Calculated properties

compound & space group & case & functional & remark & result \\
\hline
monoclinic gallium(III) oxide & - & O–Al defect pair (O_i–Al_Ga), charge -1, spin 1/2, on the Ga site with 6 O at a mean 2.00 Å, about C1 symmetry, nucleus: Ga with 5 O at 1.86 to 1.99 Å, 1.99 Å from the atom with the most spin & r²SCAN on HSE06 geometries & this charge is never the stable one & ⁶⁹Ga quadrupole coupling constant -16.1 MHz; net unpaired spin inside the atomic Voronoi polyhedron -0.009 electrons \\
reaction Ti(Cp)* → Ti* + (Cp)* on Si-terminated C54-TiSi2(111) & - & - & harmonic transition-state theory on rev-vdW-DF2 & this method missed its lab check on barriers & log10 k_fwd (s⁻¹) at 200 °C -11.3; log10 k_fwd (s⁻¹) at 300 °C -7.1; log10 k_fwd (s⁻¹) at 400 °C -4.1 \\
gaseous CrMe⁻ & - & anion of: methylchromium & ωB97M-V//ωB97X-D3(BJ) & - & lowest-energy spin multiplicity 5 \\
porous organosilicate glass (SiCOH) with a CH3:Si ratio of 2:3 (Si27C18O45H54 model) & - & reaction Si-O + HBr → Si-Br + H-O of one molecule with one Si-O bond, for one representative 1.61 Å Si–O bond, attacked Si coordinated by 4 O, leaving O by 2 Si, Si–O–Si angle 143° & transition-state theory on r²SCAN+rVV10 & not checked against measurements; the glass is a bond-switching model; the highest of 2 saddles; no tunnelling or back reaction & log10 of the frequency factor in s⁻¹ at 900 °C, zero-point term included 12.0 \\
O2 adsorbed on Co/Si-terminated CoSi2(110) & - & - & optB88-vdW//rev-vdW-DF2 & the same calculation in rev-vdW-DF2 missed its lab check & adsorption energy, with more negative values meaning stronger binding -3.17 eV; ΔE_form (ref. H2O(g) and H2(g)) 1.60 eV \\
AlCl(OH2)(g) dissociating to AlCl(g) and H2O(g) & - & - & B2GP-PLYP-D3(BJ)//ωB97X-D3(BJ) & not checked against measurements & bond dissociation energy at 0 K 0.29 eV \\
cubic W (tungsten) & #229 & one-dimensional strain normal to (100), laterally clamped & DFT-r2SCAN & - & spacing of the W-W neighbours stretched most by the load at 15% strain in tension 3.642 Å \\
cubic Ir (iridium) & #225 & Va_Ir migration, self-diffusion & optB86b-vdW on r²SCAN geometries & not checked against measurements & 3D migration barrier 2.56 eV \\
rhodium cluster (2 atoms) on SiO2 (α-cristobalite, (101) surface, 4.9 Si-CH3 per nm²) & - & putative global minimum, unreacted with the surface & HSE06+D3(BJ)//r²SCAN+rVV10 & the same calculation in r2SCAN+rVV10 missed its lab check; an atom lies within the surface; rests on an intact structure that is metastable against reacting with the surface & binding energy per atom relative to isolated adatoms (positive = bound) 0.24 eV; energy to remove one atom from the cluster as an isolated adatom 0.47 eV \\
monoclinic HfO2 & P21/c & Ti on Hf's site next to interstitial N, in its lowest form at each charge & DFT-HSE06 & the supercell may bias an open shell's anisotropy; not checked against measurements & ΔE_form at ε_vol = -1.5% (hydrostatic), q = +2, EF at VBM -25 meV; ΔE_form at ε_vol = +1.5% (hydrostatic), q = +2, EF at VBM -5 meV; formation energy at -2% (001) biaxial strain relative to the unstrained crystal, charge state +2, Fermi level at the valence band maximum -29 meV; formation energy at +2% (001) biaxial strain relative to the unstrained crystal, charge state +2, Fermi level at the valence band maximum -87 meV; change in defect formation energy at -1% strain under uniaxial stress along [100], charge state +2, Fermi level at the VBM -31 meV; change in defect formation energy at +1% strain under uniaxial stress along [100], charge state +2, Fermi level at the VBM 28 meV \\
zinc-blende aluminum arsenide & #216 & Sn incorporated on the As sublattice, 1E20 defects/cc, defect charge -1, free-carrier scattering off & PBEsol (partly with r²SCAN force constants) + T-matrix and Boltzmann transport & the same calculation in r2SCAN missed its lab check on dopants that give free carriers; the defect's scattering is probably a little low & phonon thermal conductivity kph at room temperature for a Casimir length of 20 nm 6.19 W/(m·K); phonon thermal conductivity kph at room temperature for a Casimir length of 100 nm 12.8 W/(m·K); phonon thermal conductivity kph at room temperature for a Casimir length of 1000 nm 23.9 W/(m·K) \\
polar orthorhombic (Pca21) Hf0.5Zr0.5O2 with Y on 6.25% of the cation sites and compensating vacancies on 1.56% of the O sites & - & (111) film at +3% biaxial strain, one quasi-random Hf15Zr15Y2O63 cell, lowest unconstrained path found for polarization reversal in 32 formula units & HSE06 on r²SCAN+rVV10 geometries & - & theoretical band gap Eg (at the transition state) 5.20 eV \\
O(2×2)/Ru(0001) surface with hcp-site O at 1/4 ML coverage & - & surface Ru atom (bonded to H and 9 Ru; 1.2 Å below the adsorbate-free surface's top heavy atom) beside intact adsorbed NEt3, at a coverage of 0.99/nm² & r²SCAN+rVV10 & - & ruthenium–hydrogen bond length 1.96 Å; shortest Ru–Ru bond 2.57 Å; maximum bond distance r_max(Ru–Ru) 2.72 Å \\
Al(N(CH3)2)3 adsorbed on Al-terminated Al3Ta(110) & - & - & optB88-vdW//rev-vdW-DF2 & the same calculation in rev-vdW-DF2 missed its lab check & adsorption energy, with more negative values meaning stronger binding -2.99 eV; E_f (vs. Al(s), CH4(g), NH3(g), H2(g)) 1.64 eV \\
a free-standing (010) film of 2 cation layers cut from polar orthorhombic (Pca21) Hf0.5Zr0.5O2 & - & polar axis c, Hf and Zr in alternate planes, with 2 × (O replaced by 2 F) on each face per 27 Å² cell & PBEsol on r²SCAN+rVV10 geometries & not checked against measurements; it may have no barrier to the lower form; rough, as the bare film leaves this phase; only metastable & E(products) − E(reactants) per O replaced by 2 F when the clean slab reacts with HF and liberates H2O -2.024 eV \\
the gas-phase dissociative ionization e⁻ + Mo(cod)(CO)4 → Mo(CO)4 + cod⁺ + 2 e⁻ & - & cod: 1,5-cyclooctadiene & PBE0-D3(BJ)//ωB97X-D3(BJ) & not checked against measurements & Eth (thermochemical, 0 K) 10.65 eV \\
tetragonal palladium silver phosphide Pd5AgP & #123 & - & RPBE + Boltzmann transport & the same calculation in r2SCAN missed its lab check & electron-phonon resistivity at 373 K along [100] 13.3 micro-ohm cm; ρc(373 K), phonon-limited 16.9 micro-ohm cm; phonon-limited electrical resistivity at 373 K, averaged over directions 14.3 micro-ohm cm \\
5-layer stack of WSe2 in AbA CaC AcA BaB AbA stacking & - & bottom-up stacking notation, uppercase anions & DFT (LDA) & not checked against measurements & change in average atomic-site electrostatic potential from layer 1 to layer 2 (numbered from the bottom up) 76.7 mV; change in average atomic-site electrostatic potential from layer 2 to layer 3 (numbered from the bottom up) 2.2 mV; change in average atomic-site electrostatic potential from layer 3 to layer 4 (numbered from the bottom up) 63.0 mV; change in average atomic-site electrostatic potential from layer 4 to layer 5 (numbered from the bottom up) -12.1 mV \\
H-Ge(100) surface (2×1, 1 H on each dimer atom) & - & etch step (*Ge)2(*GeH)GeH + H2O(g) + H2O(g) → (*Ge)(*GeH)GeH(OH) + *GeH + H2O(g) (H2O breaking the Ge-Ge back bond, with a second H2O as the proton's relay), 1.28 nm² slab model & r²SCAN+rVV10 & its k-points omit Γ, so the gap may be too wide & theoretical pre-reaction bandgap of the thin slab with surface states 1.38 eV; theoretical E_gap (thin slab, incl. surface states, TS) 1.26 eV; theoretical post-step slab gap (thin slab, incl. surface states, free of gaseous products) 1.41 eV \\
Al(CH3)3Cl* + MoO2Cl* → Al(CH3)2Cl* + MoO2(CH3)Cl* on Mo(110) & - & - & harmonic transition-state theory on optB88-vdW//rev-vdW-DF2 & the same calculation in rev-vdW-DF2 missed its lab check on barriers; a pose with a barely broken bond is lower; a lower minimum lies just before the saddle; only an estimate, as no saddle converged; further bonds break past the saddle & base-10 logarithm of the per-site forward rate constant in s⁻¹ at 200 °C and unit coverages 5.8; base-10 logarithm of the per-site forward rate constant in s⁻¹ at 300 °C and unit coverages 6.6; base-10 logarithm of the per-site forward rate constant in s⁻¹ at 400 °C and unit coverages 7.2 \\
cubic C (carbon) & #227 & (111) equi-biaxial tensile straining with free Poisson relaxation perpendicular to the plane & DFT-r2SCAN & - & average in-plane true stress at 0.8% biaxial strain 9.92 GPa; average in-plane true stress at 2% biaxial strain 23.5 GPa; average in-plane true stress at 4% biaxial strain 42.8 GPa; average in-plane true stress at 6% biaxial strain 58.3 GPa; average in-plane true stress at 8% biaxial strain 70.7 GPa; average in-plane true stress at 10% biaxial strain 80.2 GPa \\
corundum (aluminum oxide) & - & F–F defect pair (F_O–F_O), lowest-energy configuration for each charge state & DD-r²SCAN & not checked against measurements & relaxation volume in charge state -2 with the Fermi level at the valence band maximum 14.3 Å^3; relaxation volume in charge state -2 with the Fermi level at the conduction band minimum -1.8 Å^3; strain derivative of the defect formation energy, dE_f/dε, for biaxial tension in the (001) plane, q = -2, EF at the VBM -641 meV/%; rate of change of the formation energy with uniaxial-stress tensile strain along [100], q = -2, Fermi energy at the valence band edge, lowest value over orientations -305 meV/%; strain coefficient of the formation energy (tension positive) for uniaxial loading along [100] with free lateral relaxation, most positive over orientations, charge -2, Fermi level at EV -115 meV/% \\
NMe3 adsorbed on Si(100)-(2×1), with one H on each dimer atom & - & 0.85 intact molecules per nm² & r²SCAN+rVV10 & not checked against measurements & Ead (negative values indicate attraction to the surface) -0.27 eV \\
wurtzite Al0.67Sc0.33N with B on 16.7% of the cation sites & - & (0001) film at 0% biaxial strain, one quasi-random Al24Sc16B8N48 cell, lowest unconstrained path found for polarization reversal in 48 formula units & DFT-r2SCAN & not checked against measurements & ferroelectric switching barrier 59.9 meV per formula unit \\
4H-silicon carbide & - & Mo incorporated on the C sublattice, 4H polytype, C(h) site, neutral, Mo relaxed off-site into an interstitial-vacancy-like configuration, defect concentration 1×10²⁰ cm⁻³, directionally averaged & r²SCAN + T-matrix and Boltzmann transport & this method missed its lab check & lattice contribution to the thermal conductivity at 200 K 220 W/(m·K); lattice contribution to the thermal conductivity at 400 K 103 W/(m·K); lattice contribution to the thermal conductivity at 600 K 72.8 W/(m·K) \\
dissociation of adsorbed CH2NH into adsorbed CH2N and H on the Al/Sc-terminated Al3Sc(111) surface & - & - & optB88-vdW//rev-vdW-DF2 & the same calculation in rev-vdW-DF2 missed its lab check & activation barrier relative to the adsorbed reactant 1.39 eV; ETS relative to the gas-phase reactant -0.73 eV \\
N3≡Si• dangling bond near the Si3N4/GaN polar-face interfaces & - & 1.0 Å into the amorphous Si3N4 from interface 2, the N face, (000-1), of GaN against Si3N4, total charge 0, reaction: Si• + H2O → Si-OH + H & r²SCAN + harmonic transition-state theory & one path at one site in one model; the released atom ends up bonded, not free; only H's modes are counted, with one too many at the saddle; no tunnelling; not checked against measurements & KIE (kH/kD) of the forward reaction at 125 °C 1.1; KIE (kH/kD) of the forward reaction at 400 °C 1.1 \\
hydroxylated monoclinic ZrO2(-111), with 4.5 bridging OH per nm² & - & surface O atom (bonded to H and Zr, and to Cl of the adsorbate; 0.8 Å above the adsorbate-free surface's top heavy atom) beside reacted ClF3 (split into ClF (on O) and 2 × F (on Zr)), coverage 0.75 per nm² & PBEsol ΔSCF on r²SCAN+rVV10 geometries & its lab check passed, but had no case like this; other products may be lower; less sure, as electrons probably drifted into a level that the hole pulls down & BE(O 1s) relative to E_vac of the surface prior to adsorption (single-line experimental calibration) 538.30 eV; O 1s CLS relative to the substrate component 3.47 eV \\
HF-modified AlN(0001) (1.0 HF adsorbed per nm², top Al initially 75% NH2-capped and 25% NH3-capped) & - & reaction HF(g) → HF(surface, split or whole), A = 1.00 nm² per surface cell & rev-vdW-DF2//r²SCAN+rVV10 & not checked against measurements; the polar slab has an unscreened field & ΔEr averaged over coverage from 0 to this value -1.79 eV \\
F-doped amorphous In-Ga-O (one F_O, In:Ga = 1:1) & - & - & HSE06 (relaxed in HSE06) & a learned potential made the glass; not checked against measurements; some sites trap no further electrons; some of its traps are shallow in r2SCAN, and may ionise in a larger cell & std. dev. of the charge-state transition level ε(+1/-1) over sites 0.31 eV \\
Lu-substituted wurtzite AlN (8.33% cation-site substitution) & - & cell relaxed to zero stress, single Al44Lu4N48 SQS, lowest-energy polarization inversion path found with no imposed uniformity, 48 f.u. & r²SCAN+rVV10 & - & transition-state cell volume normalized per cation site 21.96 Å^3; (c/a)_TS 1.591; theoretical band gap Eg (at the transition state) 3.96 eV \\
amorphous Ga-Zn oxide (Ga:Zn = 1:5) & - & O atom (bonded to 1 Ga and 3 Zn at 1.87 to 2.06 Å) (the higher in coupling of 2 such), defect-free, quenched sample 1 & r²SCAN with semicore states & such values missed their lab check; a learned potential made the glass & ¹⁷O quadrupolar coupling constant C_Q 2.19 MHz \\